Compound; Space group; Theory; Hole mass (harmonic mean over directions) [m_e]
rhombohedral ZnSc₄P₄S; R3m, #160; r2SCAN+SOC; 2.429